Calculated properties

Formula; System; Functional; Remark; Result
(001)-oriented polar orthorhombic Hf₀.₅Zr₀.₅O₂ film (space group Pca2_1) between two short-circuited CoAl(110) electrodes; 8 cation planes thick, ordered alloy, CsCl-type CoAl strained to fit the film, abrupt single-domain model, polarization counted from cubic fluorite, polarized from bottom to top, with one O moved from the film's outermost layer into the electrode at the bottom interface, one per 79 Å², neutral cell; PBEsol on r²SCAN+rVV10 geometries; "not checked against measurements; the electrode is strained by up to 6.9%; an unfinished lab check has two electrodes in the wrong order"; O transfer energy from the film into the electrode 3.18 eV
non-crystalline InGaZnO₄ formed by cooling at 270 kelvin per picosecond; O atom (neighbours Ga at 1.87 Å (which has 4 O), Ga at 2.09 Å (5 O), Zn at 2.15 Å (4 O), Zn at 2.29 Å (5 O), In at 2.32 Å (6 O)), defect-free, quenched sample 4, rearranged to a lower form, 1 eV broadening, energy scale calibrated to ZnO's measured peak; r²SCAN with a full core hole; "not checked against measurements; a learned potential made the glass"; "O K-edge XANES peak height (absolute cross section, peak 1 of 2) 1.42 Mb; maximum cross-section σ_max of O K-edge absorption peak 2 of 2 0.91 Mb"